Calculated properties

formula; space group; theory; remark; net spin moment [μB per atom]
Ba5CuC2O2; Pm, #6; DFT (r2SCAN); the magnetic order is undecided; 0.04